[GFN1-xTB (tight binding)] GeSi₇ (Pmm2): harmonic mean of the directional hole effective masses = 0.284 m0
[DFT (PBEsol)] α-quartz SiO₂, -0.75% biaxial strain in the (11-20) plane (remark: doubtful): harmonic mean of the directional hole effective masses = 3.185 m0
[r2SCAN+D3(BJ)] CSi₃O₈ (C2/m): harmonic mean of the directional hole effective masses = 1.490 m0
[PBE+D3(BJ)] Zn₂SeTe (P3m1): harmonic mean of the directional hole effective masses = 0.230 m0
[PBE+D3] wurtzite CuCl (P63mc): harmonic mean of the directional hole effective masses = 0.902 m0; vs experiment: CuCl (F-43m): hole mass 1.8 m_e (from exciton reduced and total masses, exciton spectroscopy)
[DFT (PBE)] Pb₂TiSnO₆ (P4mm), +2.4% biaxial strain in the (110) plane: harmonic mean of the directional hole effective masses = 0.643 m0
[GFN1-xTB (tight binding)] B6N5P (Cm), +2.4% biaxial strain in the (001) plane, other dimensions held: harmonic mean of the directional hole effective masses = 0.612 m0, strain energy per atom = 19.28 meV per atom, ⟨σ_∥⟩ (tension positive) = 17.59 GPa
[DFT (PBE)] SrCaTi₂O₆ (Imm2): harmonic mean of the directional hole effective masses = 1.790 m0
[revTPSS] MnSiCO (Cm), +1.5% biaxial strain in the (001) plane, other dimensions held: harmonic mean of the directional hole effective masses = 1.157 m0, maximum local spin moment = 4.194 μ_B
[DFT-LDA] CsHgSbSe₃ (Cmc2₁), -2% biaxial strain in the (100) plane: harmonic mean of the directional hole effective masses = 0.391 m0, strain energy per atom = 3.277 meV per atom, ⟨σ_∥⟩ (tension positive) = -0.882 GPa
[vdW-DF2] PbZnSSe (P3m1), -0.75% uniaxial strain along [1-100] (remark: doubtful: the gap is so narrow that the bands may be inverted): harmonic mean of the directional hole effective masses = 0.327 m0
[DFT (PBEsol)] cubic double perovskite Ba₂YNbO₆, +2% biaxial strain in the (111) plane, other dimensions held (remark: doubtful: the result may have an error that comes from the set-up or the analysis): harmonic mean of the directional hole effective masses = 1.494 m0